Calculated properties

Formula & Symmetry & Method & Bulk modulus [GPa] \\
\hline
Ni$_2$V$_4$O$_9$ & #9 & r²SCAN+U & 211 \\
La$_4$Ni$_3$Ir & #25 & r²SCAN & 63 \\